DFT results

Within at 1064 nm, r2SCAN carried to HSE06's gap by Miller's rule, rubidium tetraperoxoniobate (Rb3Nb(O2)4) (space group I-42m, no. 121) is found to have a maximum second-order NLO coefficient d with the second harmonic co-polarized with the 1064 nm pump of 0.69 pm/V, an orientationally averaged second-order non-linear coefficient d for a 1064 nm pump of 0.50 pm/V and a nonlinear optical figure of merit d²/n³ for phase matching at 1064 nm of 0.00 pm²/V².